Computed values

Q: What does PBEsol give for trigonal Ag2RbFrTe2 (space group #164)?
A: The θD from elastic constants is 158.7 K.

Task: estimate the vdW-DF-cx result for rhombohedral BiCu3Mg2 (space group #166).
Answer: electronic DOS in a window of about ±0.2 eV centered on the Fermi energy 0.325 states/eV per atom

Q: What does HSE06 give for VMo3 (space group Immm)?
A: The electronic DOS in a window of about ±0.2 eV centered on the Fermi energy is 0.359 states/eV per atom, the Fermi velocity averaged over the Fermi surface is 8.277 10⁵ m/s, the Hill shear modulus is 118.0 GPa, the Young's modulus (Voigt–Reuss–Hill average) is 309.1 GPa, the Poisson's ratio from the Hill-averaged bulk and shear moduli is 0.310 and the longitudinal sound speed in the polycrystalline material is 6.713 km s⁻¹.

Q: What does r2SCAN give for orthorhombic magnesium silicon nitride (space group #33) (+1.5% biaxial strain in the (100) plane)?
A: The E_strained − E_unstrained is 5.432 meV atom⁻¹ and the mean biaxial stress (tension positive) is 5.401 GPa.

Task: estimate the r2SCAN result for Ta2VSiC4 (space group P3m1).
Answer: crystallographic density Dx 8.094 g/cm3, average distance from each atom to its closest neighbor 1.966 Å, a-axis lattice constant 3.259 Å, unit-cell edge length c 10.91 Å and mean distance d_avg of the 4 nearest atoms from the V site 1.977 Å

Task: estimate the r2SCAN result for tetragonal ordered Sn0.8Ge0.2Te (space group #79).
Answer: ΔHf -0.2 eV/atom

Task: estimate the PBEsol result for hexagonal cobalt carbodiimide (space group #194).
Answer: electronic DOS in a window of about ±0.4 eV centered on the Fermi energy 0.463 states/eV per atom

Q: What does HSE03 give for tetragonal InCuSc2 (space group #123) (at 1 GPa)?
A: The cell volume per atom is 20 Å3/atom.